First-principles data

crystal  symmetry  system  functional  calculated band gap [eV]
Re2S4Se2Ti  #156  lattice fixed to that of NbRe2S4Se2  vdW-DF3-opt2  0.00
Be3Hg2Se3Te2  #8  uniaxial ε_[010] = +2%, ε⊥ = 0  HSE06  1.38
GaHf4NiRu2  #166  -  LDA  0.00
Cs2La2SSe3  #156  -  B3LYP  3.50
Bi2O6Te  #64  -3% (100) biaxial strain, out-of-plane dimension fixed  HSE06  3.05
AlCl4Cs2F4Sc  #139  lattice fixed to that of Rb2ScAlF4Cl4  HSE06  6.25
ordered Al0.8Ga0.2As  #82  -  HSE06  2.11
NbS  #187  biaxial ε∥ = +2.25%, (0001) plane  PBEsol+DMFT  0.00